First-principles data

compound  theory  remark  result
cubic SrPd₂(100) grown on tetragonal Cu₂HgSiTe₄(001)  r²SCAN+rVV10  this method failed a lab check: work of separation  work of separation (WoS) 1.67 J/m2
Pt3Pd on amorphous ZrO2  r²SCAN  a learned potential made the glass  workfunction of the detached gate metal 5.15 eV; unrelaxed work of adhesion 1.33 J/m2
hexagonal SrIn₂P₂(10-10) grown on β-BaCu₄S₃(011)  r²SCAN+rVV10  -  work of separation (WoS) 0.740 J/m2; minimum interfacial distance 2.53 Å; interfacial dipole -0.750 eV
hexagonal SrTa₄O₁₁(11-20)/cubic GaAs(110) stack  r²SCAN+rVV10 with HSE06 band edges  -  valence band discontinuity ΔE_v (positive if higher in SrTa₄O₁₁) -3.67 eV; conduction band discontinuity ΔE_c (positive if higher in SrTa₄O₁₁) -0.0611 eV
ScAs–BeTe(001) interface  r²SCAN with HSE06 band edges  this method failed a lab check: a barrier's change between two contacts on one III–V crystal; this method failed a lab check: a barrier's change between two nitrides or other such compounds on Si or Ge  φ_Bn 1.69 eV; φ_Bp 0.722 eV
Cm ScAl3N4(010) [wurtzite (11-20)] on P63mc AlN(11-20)  r²SCAN+rVV10  -  work of separation (WoS) 4.95 J/m2; minimum interfacial distance 1.84 Å; interfacial dipole -0.846 eV
face-centered cubic Au(111) grown on cubic Si(111), lattice match 2  r²SCAN+rVV10  this method failed a lab check: work of separation  work of separation (WoS) 2.68 J/m2
InSe/MoTe₂ vdW heterojunction  r²SCAN+rVV10 with HSE06 band edges  this method failed a lab check: barrier for holes  valence band discontinuity ΔE_v (positive if higher in MoTe₂) 1.31 eV
Nowotny–Juza LiZnP(110) grown on tetragonal CuGaSe₂(110)  r²SCAN+rVV10  -  work of separation (WoS) 1.33 J/m2; minimum interfacial distance 2.26 Å; interfacial dipole -0.898 eV
half-Heusler YPtSb(110)/tetragonal CuInS₂(110) stack  r²SCAN+rVV10 with HSE06 band edges  -  valence band discontinuity ΔE_v (positive if higher in YPtSb) 1.20 eV; conduction band discontinuity ΔE_c (positive if higher in YPtSb) 0.652 eV
a-La₀.₇P₀.₃O₁.₈ on top of 4H-SiC  r²SCAN with hybrid band edges  a learned potential made the glass; this method failed a lab check: barrier for electrons  conduction band offset (barrier for electrons) 1.54 eV
Imm2 Cu2SnTe3(121) on P6/mmm LaZn5(0001)  r²SCAN+rVV10  -  work of separation (WoS) 1.65 J/m2; minimum interfacial distance 2.62 Å; junction contact potential 0.972 eV